SOGGA gives Hf6NiGa2 [P-62m] (-1.5% uniaxial deformation along [0001]) (remark: doubtful) a strain energy per atom of 2.304 meV atom⁻¹.
DFT (PBEsol) predicts that fergusonite YNbO4 [C2/c] (-2.25% biaxial strain in the (010) plane, other dimensions held) has a strain energy per atom of 17.30 meV atom⁻¹ and a ⟨σ∥⟩ (tension positive) of -10.50 GPa.
r2SCAN+D3(BJ) gives SnPtO4 [Cmmm] (-0.75% isotropic strain within the (100) plane) a strain energy per atom of 2.508 meV atom⁻¹ and a ⟨σ∥⟩ (tension positive) of -4.770 GPa.
SevenNet-0 (machine-learned potential) predicts that antifluorite Mg2Ge [Fm-3m] (+1% uniaxial deformation along [001]) has a strain energy per atom of 0.382 meV atom⁻¹ and a stress along the uniaxial loading direction (positive for tension) of 0.558 GPa.